First-principles data

| Formula | Space group | System | Method | Result |
|---|---|---|---|---|
| hexagonal Ru | P6_3/mmc, hexagonal | atomic C adsorbate on the (0001)-oriented surface, unreconstructed, with the B step (close-packed, with a triangular microfacet), on the vicinal (01-19) surface with terraces 10.5 Å wide on average, between A and B steps in turn, one C per 8.1 Å of step, with C at the step, in an hcp hollow, bonded to 1 Ru of the step's edge and 2 Ru of the terrace | PBEsol | vertical position with respect to the bulk-terminated step edge (positive upward) 0.97 Å; lateral offset from the unrelaxed step edge toward the lower terrace -1.53 Å; minimum C-Ru distance 1.89 Å |
| cubic Cu | Fm-3m, cubic | foreign Mn atom on the (111) crystal face, unreconstructed, with the B step (close-packed, with a triangular microfacet), on the vicinal (332) surface with terraces 11.7 Å wide, one Mn per 7.6 Å of step, with Mn in place of a step-edge Cu atom | PBEsol | vertical position with respect to the bulk-terminated step edge (positive upward) -0.02 Å; lateral offset from the unrelaxed step edge toward the lower terrace 0.00 Å; minimum Mn-Cu distance 2.53 Å |